Computed values

Cd$_{3}$Se$_{2}$Te$_{2}$Zn [Cmm2] by GLLB-SC => average electron effective mass 0.10 mₑ
SrPbMgMoO6 [I-4] by r2SCAN+rVV10 => average electron effective mass 1.19 mₑ
Pt$_{2}$SSe$_{4}$TeTi, 2D sheet by r2SCAN (remark: doubtful: the gap is so narrow that the bands may be inverted) => average electron effective mass 0.22 mₑ
Al$_{2}$Ga$_{2}$MgO$_{8}$Zn [Imm2] by PBEsol => average electron effective mass 0.30 mₑ
C$_{4}$GeSi$_{2}$Sn$_{3}$ [P1] by PBE (remark: doubtful) => average electron effective mass 0.28 mₑ
GePt$_{2}$SiTi$_{2}$ [R3m] by PBEsol => average electron effective mass 0.54 mₑ
Ga$_{4}$InN$_{8}$Sc$_{2}$Y [I$\bar{4}$m2] by PBE => average electron effective mass 0.24 mₑ
SnZnSe2 [R3m] by r2SCAN+D3(BJ) (remark: doubtful) => average electron effective mass 0.14 mₑ